Compound, Space group, Theory, Density ρ [g/cm^3], Signed distance to the hull of all other phases (positive above) [meV/atom], Atomisation energy per atom [eV per atom], D(EF) [per eV per atom]
MoTiBC, "Cmcm, No. 63", PBE, 6.62, -30, 7.13, 0.32